Computed values

Mg$_2$TiVIr$_2$Zn$_2$ (P-4m2, no. 115)
functional: PBEsol
ΔE$_f$: -0.32 eV per atom